{"formula": "PbSnTe3", "sg": "R3m", "case": "(11-20) facet, 4.3 Å slab", "xc": "PET-OMAD-S (machine-learned potential)", "surface energy γ [J/m²]": 0.27}
{"formula": "fergusonite YNbO4", "sg": "C2/c", "case": "(010) surface, 16.6 Å film", "xc": "PBE", "surface energy γ [J/m²]": 0.99}
{"formula": "MoPtNi", "sg": "Imm2", "case": "(100) facet, 4.0 Å slab", "xc": "PBE", "remark": "doubtful: it includes the strain energy of another functional's geometry", "surface energy γ [J/m²]": 2.56}
{"formula": "Mo3Al", "sg": "Immm", "case": "(010) facet, 8.8 Å slab", "xc": "SevenNet-l3i5 (machine-learned potential)", "surface energy γ [J/m²]": 2.32}